DFT results

* Y6Bi2SbTe3 (C2/m): r2SCAN+rVV10 plasma frequency 3.99 eV, Fermi velocity vF (rms) 6.85 ×10⁵ m/s, ρλ 22.0 ×10⁻¹⁶ Ω m², smallest intraband plasma frequency 3.73 eV, largest principal plasma frequency 4.32 eV, figure of merit ρλ along the optimal transport axis 19.3 ×10⁻¹⁶ Ω m²
* VCo6Zn5 (Cmmm): r²SCAN plasma frequency 2.84 eV, Fermi velocity vF (rms) 2.81 ×10⁵ m/s, ρλ 18.0 ×10⁻¹⁶ Ω m², smallest intraband plasma frequency 1.89 eV, largest principal plasma frequency 3.53 eV, figure of merit ρλ along the optimal transport axis 12.1 ×10⁻¹⁶ Ω m²
* BaMgInGa2 (I-4m2): r²SCAN plasma frequency 4.10 eV, Fermi velocity vF (rms) 7.03 ×10⁵ m/s, ρλ 21.6 ×10⁻¹⁶ Ω m², smallest intraband plasma frequency 3.40 eV, largest principal plasma frequency 4.42 eV, figure of merit ρλ along the optimal transport axis 19.4 ×10⁻¹⁶ Ω m²
* HfNbMn (I4mm): r²SCAN plasma frequency 4.96 eV, Fermi velocity vF (rms) 4.23 ×10⁵ m/s, ρλ 9.18 ×10⁻¹⁶ Ω m², smallest intraband plasma frequency 3.81 eV, largest principal plasma frequency 5.45 eV, figure of merit ρλ along the optimal transport axis 7.53 ×10⁻¹⁶ Ω m²
* Ca8InSn2 (C2/m): r²SCAN plasma frequency 1.98 eV, Fermi velocity vF (rms) 3.35 ×10⁵ m/s, ρλ 45.1 ×10⁻¹⁶ Ω m², smallest intraband plasma frequency 1.51 eV, largest principal plasma frequency 2.49 eV, figure of merit ρλ along the optimal transport axis 31.9 ×10⁻¹⁶ Ω m²
* HfPtAl5 (P4/mmm): r²SCAN plasma frequency 5.01 eV, Fermi velocity vF (rms) 7.32 ×10⁵ m/s, ρλ 15.6 ×10⁻¹⁶ Ω m², smallest intraband plasma frequency 3.75 eV, largest principal plasma frequency 5.53 eV, figure of merit ρλ along the optimal transport axis 13.1 ×10⁻¹⁶ Ω m²
* Sr3CaSn12 (P4/mmm): r²SCAN plasma frequency 4.44 eV, Fermi velocity vF (rms) 9.16 ×10⁵ m/s, ρλ 24.7 ×10⁻¹⁶ Ω m², smallest intraband plasma frequency 4.43 eV, largest principal plasma frequency 4.46 eV, figure of merit ρλ along the optimal transport axis 24.7 ×10⁻¹⁶ Ω m²
* BaLa5S6 (C2/m): r2SCAN+rVV10 plasma frequency 4.57 eV, Fermi velocity vF (rms) 6.54 ×10⁵ m/s, ρλ 16.0 ×10⁻¹⁶ Ω m², smallest intraband plasma frequency 4.42 eV, largest principal plasma frequency 4.77 eV, figure of merit ρλ along the optimal transport axis 14.7 ×10⁻¹⁶ Ω m²